Computed values

With LAK on r2SCAN geometries, we obtain for an O atom (bonded to 3 Zn; 3.44 Å from the defect) at an O vacancy (charge +2; the missing O was bonded to 1 In, 1 Ga and 1 Zn; nearest metals In at 1.8 Å, Zn at 2.1 Å, Ga at 2.5 Å, Zn at 2.8 Å and Zn at 3.1 Å) in reduced-density amorphous InGaZnO4 (ρ = 5.24 g cm⁻³) (remark: such values missed their lab check; a learned potential made the glass; includes a lasting rearrangement of the glass) a quadrupole coupling C_Q of ¹⁷O of 4.85 MHz.
With r2SCAN with semicore states, we obtain for an O atom (bonded to 1 In and 3 Zn at 1.96 to 2.14 Å) in amorphous In-Ga-Zn oxide (In:Ga:Zn = 3:1:1) (defect-free, quenched sample 4) (remark: such values missed their lab check; a learned potential made the glass) a quadrupole coupling C_Q of ¹⁷O of 3.45 MHz.
Calculations on an O atom (bonded to 3 In and 1 Zn; 3.10 Å from the defect) at an O vacancy holding two H (charge 0; as two H on metals; the missing O was bonded to 2 In and 2 Zn; nearest metals Zn at 2.0 Å, In at 2.1 Å, In at 2.2 Å, Zn at 2.5 Å and Zn at 3.4 Å) in a-InGaZnO (In:Ga:Zn = 2:1:1) with HSE06 on r2SCAN geometries (remark: such values missed their lab check; a learned potential made the glass) yield a quadrupole coupling C_Q of ¹⁷O of 1.34 MHz.
Calculations on an O atom (bonded to 2 In and 2 Zn at 1.91 to 2.26 Å) in a-InGaZnO (In:Ga:Zn = 2:1:2) (quenched structure 3, no defects) with LAK on r2SCAN geometries (remark: such values missed their lab check; a learned potential made the glass) yield a quadrupole coupling C_Q of ¹⁷O of 2.27 MHz.
Calculations on an O atom (bonded to 1 In, 2 Ga and 1 Zn at 1.88 to 2.10 Å) in a-InGaZnO (In:Ga:Zn = 2:2:1) (quenched structure 7, no defects) with LAK on r2SCAN geometries (remark: such values missed their lab check; a learned potential made the glass) yield a quadrupole coupling C_Q of ¹⁷O of 3.82 MHz.
With LAK on r2SCAN geometries, we obtain for an O atom (bonded to 2 In and 2 Ga at 1.85 to 2.23 Å) in a-InGaZnO (In:Ga:Zn = 1:1:2) (quenched structure 6, no defects) (remark: such values missed their lab check; a learned potential made the glass) a quadrupole coupling C_Q of ¹⁷O of -1.08 MHz.
Calculations on an O atom (bonded to 3 In and 1 Ga; 2.76 Å from the defect) at interstitial H (charge +1; as a hydroxyl; nearest metals Ga at 2.4 Å, Zn at 2.7 Å, In at 2.7 Å, Ga at 2.8 Å and In at 3.0 Å) in a-InGaZnO (In:Ga:Zn = 1:2:1) with LAK on r2SCAN geometries (remark: such values missed their lab check; a learned potential made the glass; the sign means little, as η is near 1) yield a quadrupole coupling C_Q of ¹⁷O of -3.03 MHz.
With r²SCAN, we obtain for an O atom (bonded to 2 In and 2 Ga; 3.34 Å from the defect) at an O vacancy (charge 0; the missing O was bonded to 3 In and 1 Ga; nearest metals Ga at 1.8 Å, In at 1.8 Å, In at 2.2 Å, In at 2.5 Å and Ga at 3.3 Å) in amorphous In-Ga oxide (In:Ga = 1:1) (remark: such values missed their lab check; a learned potential made the glass) a quadrupole coupling C_Q of ¹⁷O of 2.83 MHz and a field-gradient asymmetry η of 0.36.
With HSE06 on r2SCAN geometries, we obtain for an O atom (bonded to 1 In and 3 Zn; 2.78 Å from the defect) at interstitial H (charge +1; as a hydroxyl; nearest metals Zn at 2.4 Å, Zn at 2.5 Å, Zn at 2.5 Å, Zn at 2.5 Å and In at 2.6 Å) in amorphous indium zinc oxide with an atomic In:Zn ratio of 1:3 (remark: such values missed their lab check; a learned potential made the glass) a quadrupole coupling C_Q of ¹⁷O of 4.88 MHz.
With r²SCAN, we obtain for an O atom (bonded to 4 Zn; 3.80 Å from the defect) at interstitial H (charge +1; as a hydroxyl; nearest metals Zn at 2.4 Å, Zn at 2.5 Å, Zn at 2.5 Å, Zn at 2.6 Å and Ga at 2.8 Å) in a-InGaZnO (In:Ga:Zn = 1:3:6) (remark: such values missed their lab check; a learned potential made the glass) a quadrupole coupling C_Q of ¹⁷O of 3.25 MHz and a field-gradient asymmetry η of 0.56.
Calculations on an O atom (bonded to 1 In, 1 Ga and 1 Zn; to 2 In, 1 Ga and 1 Zn without the defect; 2.04 Å from the defect) at an O vacancy (charge +2; the missing O was bonded to 3 In and 1 Ga; nearest metals Ga at 2.1 Å, In at 2.3 Å, In at 2.4 Å, In at 2.8 Å and Zn at 2.9 Å) in a-InGaZnO (In:Ga:Zn = 3:2:1) with HSE06 on r2SCAN geometries (remark: such values missed their lab check; a learned potential made the glass; includes a lasting rearrangement of the glass) yield a quadrupole coupling C_Q of ¹⁷O of 5.05 MHz.
With HSE06 on r2SCAN geometries, we obtain for an O atom (bonded to 2 Ga and 1 Zn; 2.75 Å from the defect) at an O vacancy (charge +2; the missing O was bonded to 1 In, 1 Ga and 1 Zn; nearest metals In at 2.3 Å, Zn at 2.5 Å, Ga at 2.7 Å, In at 3.4 Å and In at 3.5 Å) in a-InGaZnO (In:Ga:Zn = 1:1:4) (remark: such values missed their lab check; a learned potential made the glass) a quadrupole coupling C_Q of ¹⁷O of -4.58 MHz.
With HSE06 on r2SCAN geometries, we obtain for an O atom (bonded to 3 In; 2.88 Å from the defect) at an O vacancy (charge 0; the missing O was bonded to 3 In; nearest metals In at 1.7 Å, In at 2.0 Å, In at 2.1 Å, In at 3.7 Å and In at 3.7 Å) in amorphous In-Ga oxide (In:Ga = 3:1) (remark: such values missed their lab check; a learned potential made the glass; the structure isn't a minimum in HSE06; it may ionize in a larger cell) a quadrupole coupling C_Q of ¹⁷O of 6.54 MHz.
Calculations on an O atom (bonded to 1 In and 2 Ga; 3.60 Å from the defect) at interstitial H (charge -1; as H on metal; nearest metals Zn at 1.6 Å, Ga at 1.8 Å, Ga at 2.7 Å, Ga at 3.4 Å and Ga at 3.4 Å) in a-InGaZnO (In:Ga:Zn = 1:4:1) with r²SCAN (remark: such values missed their lab check; a learned potential made the glass; usually not the lowest form at this charge) yield a quadrupole coupling C_Q of ¹⁷O of 4.04 MHz and a field-gradient asymmetry η of 0.51.
With HSE06 on r2SCAN geometries, we obtain for an O atom (bonded to 1 In, 1 Ga and 2 Zn; 3.01 Å from the defect) at an O vacancy holding one H (charge -1; as H on metal; the missing O was bonded to 2 In and 2 Zn; nearest metals In at 1.3 Å, In at 1.7 Å, In at 2.8 Å, Zn at 3.8 Å and Ga at 3.8 Å) in a-InGaZnO (In:Ga:Zn = 3:1:2) (remark: such values missed their lab check; a learned potential made the glass; metals trap two of the electrons, and in HSE06 such forms are almost never as stable as charge +1) a quadrupole coupling C_Q of ¹⁷O of -2.87 MHz.
With HSE06 on r2SCAN geometries, we obtain for an O atom (bonded to 4 In; 3.42 Å from the defect) at an O vacancy holding one H (charge -1; as H on metal; the missing O was bonded to 2 In and 1 Ga; nearest metals In at 1.7 Å, In at 1.8 Å, In at 2.1 Å, In at 3.0 Å and In at 3.6 Å) in amorphous In-Ga-Zn oxide (In:Ga:Zn = 4:1:1) (remark: such values missed their lab check; a learned potential made the glass; it may ionize in a larger cell; metals trap two of the electrons, and in HSE06 such forms are almost never as stable as charge +1; the sign means little, as η is near 1) a quadrupole coupling C_Q of ¹⁷O of 3.11 MHz.
With LAK on r2SCAN geometries, we obtain for an O atom (bonded to 1 In and 2 Ga; 3.00 Å from the defect) at an O vacancy (charge 0; the missing O was bonded to 1 In, 1 Ga and 2 Zn; nearest metals Ga at 1.4 Å, Zn at 1.4 Å, In at 2.5 Å, Zn at 2.7 Å and Zn at 3.4 Å) in a-InGaZnO (In:Ga:Zn = 1:3:2) (remark: such values missed their lab check; a learned potential made the glass) a quadrupole coupling C_Q of ¹⁷O of 5.62 MHz.
With r²SCAN, we obtain for an O atom (bonded to 1 Ga and 2 Zn at 1.80 to 2.02 Å) in amorphous gallium zinc oxide with an atomic Ga:Zn ratio of 1:2 (quenched structure 2, no defects) (remark: such values missed their lab check; a learned potential made the glass) a quadrupole coupling C_Q of ¹⁷O of 5.03 MHz and a field-gradient asymmetry η of 0.35.
With HSE06 on r2SCAN geometries, we obtain for an O atom (bonded to 1 In and 3 Zn at 1.94 to 2.29 Å) in amorphous indium zinc oxide with an atomic In:Zn ratio of 1:1 (quenched structure 1, no defects) (remark: such values missed their lab check; a learned potential made the glass) a quadrupole coupling C_Q of ¹⁷O of -2.22 MHz.
With r²SCAN, we obtain for an O atom (bonded to 1 Ga and 3 Zn; 3.99 Å from the defect) at an O vacancy holding one H (charge -1; as H on metal; the missing O was bonded to 1 In, 1 Ga and 2 Zn; nearest metals Zn at 2.0 Å, In at 2.1 Å, Zn at 2.3 Å, Ga at 2.4 Å and Zn at 2.9 Å) in a-InGaZnO (In:Ga:Zn = 5:1:6) (remark: such values missed their lab check; a learned potential made the glass; it may ionize in a larger cell; metals trap two of the electrons, and in HSE06 such forms are almost never as stable as charge +1) a quadrupole coupling C_Q of ¹⁷O of 4.58 MHz and a field-gradient asymmetry η of 0.28.
With LAK on r2SCAN geometries, we obtain for an O atom (bonded to 1 In and 2 Ga; 3.98 Å from the defect) at an O vacancy (charge 0; the missing O was bonded to 1 In and 3 Ga; nearest metals Ga at 1.3 Å, In at 2.2 Å, Ga at 2.4 Å, Ga at 3.0 Å and In at 3.5 Å) in amorphous indium gallium oxide with an atomic In:Ga ratio of 1:5 (remark: such values missed their lab check; a learned potential made the glass) a quadrupole coupling C_Q of ¹⁷O of 5.10 MHz.
With LAK on r2SCAN geometries, we obtain for an O atom (bonded to 4 Zn; 3.89 Å from the defect) at an O vacancy holding one H (charge -1; as H on metal; the missing O was bonded to 4 Zn; nearest metals Zn at 1.8 Å, Zn at 1.8 Å, Zn at 2.2 Å, Zn at 2.7 Å and Zn at 3.3 Å) in amorphous gallium zinc oxide with an atomic Ga:Zn ratio of 1:5 (remark: such values missed their lab check; a learned potential made the glass; metals trap two of the electrons, and in HSE06 such forms are almost never as stable as charge +1) a quadrupole coupling C_Q of ¹⁷O of -2.82 MHz.
Calculations on an O atom (bonded to 3 Ga; 2.34 Å from the defect) at interstitial H (charge -1; as a hydroxyl; nearest metals Ga at 2.3 Å, Ga at 2.4 Å, Ga at 2.4 Å, Ga at 2.9 Å and Ga at 3.0 Å) in amorphous gallium zinc oxide with an atomic Ga:Zn ratio of 5:1 with r²SCAN (remark: such values missed their lab check; a learned potential made the glass; metals trap two of the electrons, and in HSE06 such forms are almost never as stable as charge +1) yield a quadrupole coupling C_Q of ¹⁷O of 5.64 MHz and a field-gradient asymmetry η of 0.47.
Calculations on an O atom (bonded to 3 In; to 3 In and 1 Ga without the defect; 3.22 Å from the defect) at interstitial H (charge -1; as a hydroxyl; nearest metals Ga at 2.5 Å, In at 2.6 Å, Ga at 2.7 Å, In at 2.7 Å and In at 3.5 Å) in amorphous indium gallium oxide with an atomic In:Ga ratio of 1:2 with r²SCAN (remark: such values missed their lab check; a learned potential made the glass; metals trap two of the electrons, and in HSE06 such forms are almost never as stable as charge +1; includes a lasting rearrangement of the glass) yield a quadrupole coupling C_Q of ¹⁷O of 3.29 MHz and a field-gradient asymmetry η of 0.32.